Calculations on a Ga atom (bonded to 4 O; 3.82 Å from the defect) at an O vacancy holding one H (charge -1; as H on metal; the missing O was bonded to 2 In and 1 Ga; nearest metals Ga at 1.8 Å, In at 2.2 Å, In at 2.2 Å, Ga at 3.4 Å and In at 3.5 Å) in amorphous In-Ga-Zn oxide (In:Ga:Zn = 2:3:1) with HSE06 on r²SCAN geometries (remark: such values missed their lab check; a learned potential made the glass; it may ionize in a larger cell; metals trap two of the electrons, and in HSE06 such forms are almost never as stable as charge +1; includes a lasting rearrangement of the glass; the sign means little, as η is near 1) yield a NQCC C_Q for Ga-71 of -15.2 MHz. With PBE0-D3(BJ)/SMD//B3LYP-D4, we obtain for the aqueous cleavage of the Si-Si bond of SiH(OSiH3)2-SiH3 (a cluster model of silicon's native oxide) by HF (3 added explicit waters, c(etchant) = 1 mol/L, along the associative path) (remark: this method missed its lab check) a ΔG‡(25 °C, largest rise from reactants or any earlier minimum) of 90.9 kJ/mol and a log10(k$_{Eyring}$/s⁻¹) per bond at 25 °C with 1 mol/L etchant of -3.1. With r²SCAN ΔSCF on r²SCAN+rVV10 geometries, we obtain for a Si atom (in SiH3; bonded to 3 H, and to Si of the surface) of reacted SiH3Cl (split into SiH3 (on Si) and Cl (on Si)) on clean Si(100)-p(2×2) surface with asymmetric dimers (coverage 0.85 × 10¹⁴ cm⁻²) (remark: its lab check passed, but had no case like this; other products may be lower) an E$_{B}$(Si 2p3/2) (adsorbate-free surface E$_{vac}$ = 0, calibrated to one experimental line) of 105.16 eV, a Si 2p3/2 BE shift from the substrate signal of 0.92 eV, an initial-state Si 2p3/2 chemical shift referenced to the substrate signal of -0.29 eV and a screening component of the substrate-referenced silicon 2p3/2 binding-energy shift of 1.21 eV. Calculations on the reaction SiCl4(g) → SiCl3* + Cl* (dissociative adsorption; SiCl3 goes to the Si atom and Cl to the C atom) at an atom of a step's edge and a top atom bonded to it (bare C and bare Si) on otherwise H-covered 4H-SiC(0001) with bilayer steps (2.62 nm² cell) with r²SCAN+rVV10 yield a zero-point vibrational contribution to ΔE$_{ads}$ in the pre-reaction state of 0.02 eV and a zero-point energy correction to the reaction energy from the separated reactants to the product of 0.03 eV. With r²SCAN, we obtain for the Σ19 (331)[1-10] symmetric tilt grain boundary in rock-salt TaC (remark: not checked against measurements) a work of separation of the interface of 4.93 J/m2. Calculations on an O atom (bonded to 3 In at 2.05 to 2.15 Å) in a-InGaZnO$_{4}$ (pristine structure from quench run 4) with r²SCAN with semicore states (remark: such values missed their lab check; a learned potential made the glass) yield a ¹⁷O NMR quadrupolar coupling parameter C_Q of 4.75 MHz. Calculations on the reaction of aqueous HF$_{2}$⁻ with Si(OSiH$_{3}$)$_{2}$(SiH$_{3}$)-H (a cluster model of the native oxide on silicon) that breaks the Si-H bond (3 additional explicit water molecules, 1 M etchant, associative pathway, not the lowest path found) with PBE0-D3(BJ)/SMD//B3LYP-D4 (remark: this method missed its lab check; rough, as a constrained structure stands in for a saddle) yield a ΔG‡(25 °C, largest rise from reactants or any earlier minimum) of 107.0 kJ/mol. Calculations on Al(N(CH$_{3}$)$_{2}$)I2* on Al-terminated Al$_{3}$Ti(110) with rev-vdW-DF2 (remark: this method missed its lab check) yield an E$_{ad}$ (negative = bound) of -2.71 eV and a formation energy relative to Al(s), CH$_{4}$(g), NH$_{3}$(g), HI(g) and H$_{2}$(g) of -3.03 eV. With r²SCAN+rVV10, we obtain for La-doped wurtzite GaN with La on 8.33% of cation sites (film orientation (0001), +1% biaxial strain, Ga$_{44}$La$_{4}$N$_{48}$ simulation cell, one quasi-random structure) (remark: not checked against measurements) a clamped static relative permittivity perpendicular to the c axis of 11.45 and a low-frequency dielectric constant for E ∥ c, clamped cell of 12.56. With transition-state theory on optB88-vdW//r²SCAN+rVV10, we obtain for the reaction O-H* + MoOCl4 → O-MoOCl3* + HCl at a full inhibitor layer of aniline (bound by aniline + OH* → C6H6N* + H2O; 4.5 per nm²), less one molecule per cell, on amorphous Al$_{2}$O$_{3}$ with 7.2 OH per 100 Å² of surface (lateral cell area 1.11 nm², under 10 Pa of gas) (remark: not checked against measurements; from a constrained structure, not a true saddle; one patch of a glass that a learned potential made; the slab has a lower form; the true top may be higher; with estimated vibrations) a common logarithm of the net per-site reaction rate in s⁻¹ at 250 °C, competition from other reactions ignored of -6.2, a common logarithm of the net per-site reaction rate in s⁻¹ at 400 °C, competition from other reactions ignored of -5.0 and a common logarithm of the net per-site reaction rate in s⁻¹ at 550 °C, competition from other reactions ignored of -4.1. With B2GP-PLYP-D3(BJ)//ωB97X-D3(BJ), we obtain for the reaction ClF$_{5}$(g) + e⁻ → ClF$_{4}$(g) + F⁻(g) (remark: not checked against measurements) a thermochemical threshold E$_{th}$(0 K) of -1.74 eV. With r²SCAN + Boltzmann transport with a constant mean free path, we obtain for LaIr$_{2}$Ge$_{2}$ (space group P4/nmm) (structure optimized with r2SCAN) (remark: this method missed its lab check; a component's sign depends on the scattering that is assumed; so anisotropic that a polycrystal's value can lie far from the mean) an ordinary Hall coefficient R$_{0}$ at 295 K in a weak field parallel to a (negative for electron-like carriers) of 4.82 ×10⁻¹⁰ m³/C, an ordinary weak-field Hall coefficient at 295 K with the field along the c axis (negative for electron-like carriers) of 0.593 ×10⁻¹⁰ m³/C and a directional mean of the ordinary Hall coefficient for ω$_{cτ}$ ≪ 1 at 295 K (R$_{H}$ < 0 for electrons) of 3.41 ×10⁻¹⁰ m³/C.